{"formula": "Zn-doped AlSb (F-43m, 5.4×10²⁰ cm⁻³, 3.12% of Al sites substituted)", "case": "periodic array of neutral dopants, at the undoped r2SCAN+rVV10 lattice, no spin-orbit coupling", "xc": "r2SCAN meta-GGA", "remark": "not checked against measurements", "EF depth below EV (undoped host in the RBA, same hole density p) [eV]": 0.174, "Fermi-level density of states N(EF) for the same number of holes in rigid host bands [per eV per cm³]": 4.7e+21}
{"formula": "diamond (C)", "case": "Zn on a lattice site (ZnC), net spin 2 μB at charge 0 and 1 μB at charge -1", "xc": "HSE06 hybrid DFT", "remark": "the spin is unsure; such values missed their lab check", "emission FWHM at 0 K for hole capture in charge state -1 [eV]": 0.24}
{"formula": "antipolar orthorhombic (Pbca) Hf0.5Zr0.5O2 with Sc on 6.25% of the cation sites and Cl on 3.12% of the anion sites", "case": "stress-free, one quasi-random Hf15Zr15Sc2O62Cl2 cell", "xc": "r2SCAN+rVV10", "Sc effective coordination number": 6.0, "mean bond length at Sc sites [angstrom]": 2.134, "Hf effective coordination number": 6.8, "mean bond length at Hf sites [angstrom]": 2.141, "Zr effective coordination number": 6.7, "mean bond length at Zr sites [angstrom]": 2.149}
{"formula": "tetragonal perovskite PbTiO₃", "case": "Se-for-O substitution (SeO), on the 1b site with 1 Ti neighbours at a mean 1.76 Å", "xc": "r2SCAN meta-GGA", "nearest-neighbor Se-O distance (charge state +6) [angstrom]": 1.73, "Se dopant offset from the lattice site at q = +6 [angstrom]": 1.86, "nearest-neighbor Se-Ti distance (charge state +1) [angstrom]": 2.45, "Se dopant offset from the lattice site at q = +1 [angstrom]": 0.02}
{"formula": "wurtzite ZnO (0001) slab model (space group P63mc, 10 cation layers, no substrate)", "case": "2×2 cell, with 2 × (OH⁻ added on the positive face and H⁺ added on the negative face) per 36 Å² cell", "xc": "one-shot HSE06 on r2SCAN+rVV10 orbitals and geometries", "remark": "this method missed its lab check; sensitive to the arrangement of H; the k-mesh can miss a band edge", "ionisation energy from the bulk band edge (polarisation's positive face) [eV]": 5.61, "ionization energy from the bulk VBM at the negative polar surface [eV]": 5.68}
{"formula": "Si(100)-(2×1), with one Cl on each dimer atom", "case": "etch step (*Si)2(*SiCl)SiCl + ClF(g) → (*Si)2SiClF + *SiCl2 (ClF breaking the Si-Si dimer bond), 1.18 nm² cell", "xc": "transition-state theory on HSE06-D3(BJ)//r2SCAN+rVV10", "remark": "r2SCAN+rVV10 missed its lab check on barriers; a lower path may exist; for an etchant aimed at that atom, though a free one may go elsewhere", "base-10 logarithm of the reaction rate in s⁻¹ per unoccupied site, starting from the gaseous reactant at 1 Torr and 25 °C": -6.4, "base-10 logarithm of the reaction rate in s⁻¹ per unoccupied site, starting from the gaseous reactant at 1 Torr and 250 °C": -2.6, "base-10 logarithm of the reaction rate in s⁻¹ per unoccupied site, starting from the gaseous reactant at 1 Torr and 600 °C": -0.4, "log base 10 of the per-second reaction rate constant of the adsorbed species at 25 °C": 1.3, "log base 10 of the per-second reaction rate constant of the adsorbed species at 250 °C": 5.9}
{"formula": "WSi₂", "sg": "I4/mmm", "case": "migration of the Ga interstitial", "xc": "PBEsol on r2SCAN geometries", "remark": "not checked against measurements; a lower, disordered structure isn't counted", "in-plane migration barrier, (001) plane [eV]": 0.46, "migration barrier in all three dimensions [eV]": 2.96}
{"formula": "amorphous In-Ga-Zn oxide (In:Ga:Zn = 3:2:1)", "case": "Zn atom (neighbours O at 1.93, 1.96 and 1.99 Å; H at 1.63 Å; nearest metal In at 3.12 Å; 1.63 Å from the defect) at an O vacancy holding two H (charge +2; as one H on metal and a hydroxyl; the missing O was bonded to 1 In, 1 Ga and 1 Zn; nearest metals Zn at 1.9 Å, Ga at 1.9 Å, In at 2.3 Å, Ga at 3.3 Å and In at 3.7 Å)", "xc": "r2SCAN ΔSCF", "remark": "not checked against measurements; a learned potential made the glass; without the cell's charged background, about 0.2 eV higher per unit of positive charge", "ΔBE(Zn 2p) relative to the Zn mean in the defect-free film [eV]": 0.60}
{"formula": "V_O–2F complex near the o-Hf₀.₅Zr₀.₅O₂(100)/a-SiO₂ interface", "case": "5.7 Å into the amorphous SiO2 from interface 1", "xc": "HSE06 hybrid DFT", "remark": "one site in one model; includes a wider rearrangement of the stack; not checked against measurements", "reaction energy of passivation, atoms exchanged with F₂ molecules (negative if exothermic), EF at gap center of orthorhombic Hf₀.₅Zr₀.₅O₂ [eV]": -8.95, "passivation reaction energy (negative if exothermic) from 2 HF, releasing H2 (Fermi level at mid-gap of orthorhombic Hf0.5Zr0.5O2) [eV]": -3.14}
{"formula": "α-Al₂O₃(0001) (hydroxylated, bridging OH: 15.3 nm⁻²)", "case": "band of the Al-O stretch of OH bonded to two Al (mixed with the bend of OH bonded to two Al; one mode per cell) at the reacting site after the step O-H* + SiPh(OMe)3 → O-SiPh(OMe)2* + MeOH, 1.4 nm² cell", "xc": "rev-vdW-DF2", "remark": "such values missed their lab check in r2SCAN+rVV10; the product may have lower forms; less sure, as it couples to atoms that were held", "wave number (harmonic) [cm^-1]": 691}
{"formula": "m-HfO₂", "case": "Ta interstitial defect (Taᵢ), in its lowest form at each charge", "xc": "HSE06 hybrid DFT", "remark": "not checked against measurements", "relaxation volume of the defect with charge 0 [Å^3]": 12.8}
{"formula": "α-cristobalite SiO2(101) with 4.9 single silanols per nm²", "case": "reaction O-SiH3* + H2O2 → O-SiH2(OH)* + H2O (oxidant's insertion; following O-H* + SiH3(NiPr2) → O-SiH3* + HNiPr2; the grafted Si is bonded to one O of the surface), 1.63 nm² cell", "xc": "r2SCAN+rVV10", "zero-point correction to Ea from the adsorbed state [eV]": -0.08}
{"formula": "the gas-phase ligand exchange RuH(O)F3 + BH3 → RuH2(O)F2 + BH2F", "xc": "ωB97X-D3(BJ)", "separation between the B and H atoms of the second reactant's reacting bond [angstrom]": 1.20, "MBO of the reacting B–H bond in reactant 2": 0.98, "net atomic charge of B in the second reactant from Hirshfeld analysis [e]": 0.18}
{"formula": "N dopant at the O site of amorphous In-Ga-O with cation ratio In:Ga = 1:5", "case": "Fermi level at the conduction band minimum, against ½N2 and ½O2", "xc": "HSE06 (relaxed in HSE06)", "remark": "a learned potential made the glass; not checked against measurements, and a related check on crystals missed", "SD of E_form over sites (charge state +1) [eV]": 0.57, "SD of E_form over sites (charge state 0) [eV]": 0.22, "SD of E_form over sites (charge state -1) [eV]": 0.41}
{"formula": "interstitial zinc near the interface between amorphous HfO₂ and the underlying amorphous InGaZn₄O₇", "case": "3.9 Å into the amorphous InGaZn4O7 from interface 2, bonded to 4 O at charge +2", "xc": "HSE06 hybrid DFT", "remark": "one site in one model; shallow levels aren't counted; the defect moves or rebonds away from this site", "only stable charge state within the gap of amorphous InGaZn₄O₇ [e]": 2}
{"formula": "zircon-type ZrSiO₄", "case": "Y-Y pair (YZr–YZr), in its lowest form at each charge", "xc": "HSE06 hybrid DFT", "remark": "the supercell may bias an open shell's anisotropy; not checked against measurements", "algebraically smallest eigenvalue of Pij, the elastic dipole tensor, in the -1 charge state with EF at the valence-band edge (positive if the crystal expands) [eV]": 22.7, "middle of the three eigenvalues of the elastic dipole P, charge state q = -1, Fermi level pinned at the VBM, P > 0 for expansion [eV]": 25.3, "largest principal elastic dipole component, q = -1, Fermi level referenced to and set at the VBM (positive sign for lattice dilation) [eV]": 26.3}
{"formula": "diffusion of N along the coincidence interface between Ir(111) and Ti-terminated TiN(111)", "case": "matched at 16:13 surface cells, rotated by 13.9°, TiN strained by 0.8% and 0.8%", "xc": "DFT (PBEsol)", "remark": "the same calculation in r2SCAN missed its lab check; an idealized interface", "diffusion activation energy along [1̄01], including any defect formation [eV]": 2.19, "diffusion activation energy along [12̄1], including any defect formation [eV]": 2.19, "activation energy difference relative to bulk diffusion, along the easiest direction [eV]": 0.08, "Qgb,min − Q_bulk + E_seg [eV]": -2.73}
{"formula": "Ge", "case": "As-H pair (As_Ge–Hᵢ), at the measured lattice, charge 0, C3v symmetry, local vibrational mode: the 2nd highest of 2, a bend or wag of H across its bond to Ge, 2-fold degenerate", "xc": "r2SCAN meta-GGA", "remark": "the cell may be too small", "mode kinetic energy fraction on the defect H": 0.99}
{"formula": "Mg and Ti co-doped wurtzite GaN (16.7% and 16.7% of cation sites, respectively)", "case": "(0001) film at 0% biaxial strain, one quasi-random Ga32Mg8Ti8N48 cell, uniform polarization reversal through the layered hexagonal structure", "xc": "r2SCAN+rVV10", "volume per cation at the transition state [Å^3]": 21.65, "c/a ratio in the transition-state geometry": 1.486, "theoretical band gap (at the transition state) [eV]": 1.33}
{"formula": "pre-reaction complex for the gas-phase abstraction reaction Ta(CH₃)₃Cl₂ + NH₂ → Ta(CH₂)(CH₃)₂Cl₂ + NH₃", "case": "doublet", "xc": "PW6B95-D3(BJ)//ωB97X-D3(BJ)", "remark": "not checked against measurements", "enthalpy relative to the separated reactants at 298 K [kJ mol⁻¹]": -110.2}
{"formula": "gaseous SiMe2(OEt)", "case": "name: ethoxodimethylsilicon", "xc": "G0W0@ωB97X-D3(BJ)//ωB97X-D3(BJ)", "remark": "not checked against measurements", "binding energy of the occupied level numbered 13 from the HOMO, degenerate sets counted once [eV]": 14.7, "binding energy of the occupied level numbered 14 from the HOMO, degenerate sets counted once [eV]": 16.2, "binding energy of the occupied level numbered 15 from the HOMO, degenerate sets counted once [eV]": 17.3, "binding energy of the occupied level numbered 16 from the HOMO, degenerate sets counted once [eV]": 20.5, "binding energy of the occupied level numbered 17 from the HOMO, degenerate sets counted once [eV]": 22.2, "binding energy of the occupied level numbered 18 from the HOMO, degenerate sets counted once [eV]": 22.7}
{"formula": "an extra Sb atom in amorphous TiN", "case": "relaxed from the largest voids, mean over sites", "xc": "r2SCAN meta-GGA", "remark": "this method missed its lab check; a learned potential made the glass; other atoms move most in some hops; some hops don't start from their lowest state; the glass settled further at some sites; an estimate, as the glass settled further at some sites; single hops understate the barrier to diffusion", "E_sol at the saddle point of the easiest hop, referenced to bulk Sb [eV]": 4.39}
{"formula": "As dangling bond (backed by one Al, one Ga and one In) with added OH near the interface of Al2O3 on As-terminated In0.5Ga0.5As(001)", "case": "1.1 Å into the In0.5Ga0.5As from interface 1, the upper As-terminated (001) face of In0.5Ga0.5As against Al2O3", "xc": "HISS", "remark": "one site in one model; shallow levels aren't counted; a lower structure may be missing; the passivant doesn't stay bonded at the defect; the defect moves or rebonds away from this site", "stable charge from the valence band maximum to the conduction band minimum of In₀.₅Ga₀.₅As [e]": 0.00}
{"formula": "reaction AlH3(N(CH3)3)* → AlH2(N(CH3)3)* + H* on Al-terminated θ-CuAl2(001) precovered with 21.9 Cu per nm²", "case": "1.46 nm² cell", "xc": "RPBE//rev-vdW-DF2", "remark": "the layer has a lower arrangement that the search missed; the surface itself rearranges; counts from the reactant's rearranged layer; the layer is metastable", "ETS relative to the gas-phase reactant [eV]": -1.46, "change in apparent activation energy relative to the clean surface, both measured from the gas phase [eV]": -1.07}
{"formula": "gaseous Ir(N2)", "case": "name: (dinitrogen)iridium", "xc": "G0W0@ωB97X-D3(BJ)//ωB97X-D3(BJ)", "remark": "not checked against measurements", "binding energy of the occupied level numbered 1 from the HOMO, degenerate sets counted once [eV]": 7.8, "binding energy of the occupied level numbered 2 from the HOMO, degenerate sets counted once [eV]": 8.4, "binding energy of the occupied level numbered 3 from the HOMO, degenerate sets counted once [eV]": 8.6, "binding energy of the occupied level numbered 4 from the HOMO, degenerate sets counted once [eV]": 8.8, "binding energy of the occupied level numbered 5 from the HOMO, degenerate sets counted once [eV]": 9.3, "binding energy of the occupied level numbered 6 from the HOMO, degenerate sets counted once [eV]": 15.7}
{"formula": "compressively strained SiO₂/Si(001) (1.5% biaxial)", "case": "Si atom (bonded to 1 O at 1.62 Å and 3 Si at 2.30 to 2.31 Å; bonded to the added O; 7.4 Å into the Si from the interface) at interstitial O (charge 0; 8.1 Å into the Si from the interface) in a stack", "xc": "HSE06 ΔSCF", "remark": "atoms' shifts narrowly missed their lab check; one small model of the interface; the frozen core made Si's shifts 12% too large in test molecules", "Si 2p BE shift vs. the same atom without the defect [eV]": 0.52}
{"formula": "Cu₂O", "sg": "Pn3̄m", "case": "Cl-Zn pair (ClO–ZnCu), charge 0, atom: Cu with 1 O at 1.93 Å, 1 Zn at 2.36 Å, 2 Cu at 2.47 to 2.58 Å and 1 Cl at 2.51 Å, 1.7 Å from the defect", "xc": "PBEsol ΔSCF on r2SCAN geometries", "remark": "such values missed their lab check, which had only other elements", "binding-energy shift of the Cu 2p photoemission peak from its position in the defect-free material [eV]": -0.11}
{"formula": "V_Ga near the interface of pseudomorphic In₀.₅Ga₀.₅As on InP(001)", "case": "2.3 Å into the In0.5Ga0.5As from interface 1, at a site bonded to 4 As", "xc": "HSE06 hybrid DFT", "remark": "one site in one model; one charge is only metastable; the defect moves or rebonds away from this site; not converged with the cell's size; this method missed its lab check; includes rebonding", "ε_vert(0→-1) − E_VBM(In₀.₅Ga₀.₅As) [eV]": 0.99, "structural relaxation energy after vertical charging, q = 0 to q = -1 [eV]": 0.26, "ε_vert(-1→0) − E_VBM(In₀.₅Ga₀.₅As) [eV]": 0.20, "structural relaxation energy after vertical charging, q = -1 to q = 0 [eV]": 0.53, "mass-weighted distortion ΔQ (0/-1) [amu^½ Å]": 10.3}
{"formula": "Ir", "sg": "Fm3̄m", "case": "randomly distributed substitutional Nb on Ir sites, 5.8 per 100 lattice sites", "xc": "DFT (PBEsol)", "mass density [g/cm3]": 21.7, "relative volume difference from the pristine crystal with the same number of sites (uncertain by 0.5 percentage points or more) [%]": 1.2}
{"formula": "x = 1.5 composition of a-SiOₓ modeled by Si₄₄O₆₆", "case": "reaction Si-Si + HCl → Si-Cl + H-Si of one molecule with one Si-Si bond, at one 2.37 Å bond picked as typical, with the attacked Si bonded to 3 O and 1 Si, and the leaving Si to 2 O and 2 Si at angles of 99°, 109° and 117° to the bond, at the transition state", "xc": "r2SCAN+rVV10", "remark": "the glass is a bond-switching model; other bonds change too", "magnitude of the imaginary frequency with all other glass atoms fixed [cm^-1]": 770, "internuclear distance r(Si–Si), attacked atom to leaving atom [angstrom]": 2.71, "d(Si–Cl) between the attacked atom and the Cl from the molecule [angstrom]": 3.03, "separation of the migrating hydrogen from the molecule-derived chlorine [angstrom]": 1.68, "leaving Si–transferred H separation [angstrom]": 1.80}
{"formula": "Ta₄N₅", "sg": "I4/m", "case": "migration of the Hf interstitial", "xc": "r2SCAN meta-GGA", "remark": "not checked against measurements", "activation energy for migration in the [001] direction [eV]": 5.39, "upper limit on the migration energy for diffusion in all three dimensions [eV]": 5.50, "dissolution energy of Hf at the rate-limiting saddle point (reference: bulk hafnium) [eV]": 4.57}
{"formula": "amorphous Si₂N₂O with surface concentrations [NH₂] = 1.7 nm⁻², [OH] = 3.4 nm⁻² and [NH] = 3.4 nm⁻²", "case": "etch step (*N)(*O)2Si(NH2) + H2O(g) → (*N)(*O)2Si(OH) + NH3(g) (H2O replacing NH2), at the Si that starts bonded to O at 1.63, O at 1.64, N at 1.71 and N at 1.72 Å, whose 1.71 Å bond breaks, 1.18 nm² cell", "xc": "rev-vdW-DF2//r2SCAN+rVV10", "remark": "not checked against measurements; one patch of a glass that a learned potential made; one site of one small amorphous model; the surface is metastable, as it has a lower form", "initial-state adsorption energy Ead (negative for binding) [eV]": -0.83, "ΔE on going from isolated reactants to isolated products at the preferred site among those tested [eV]": -0.45}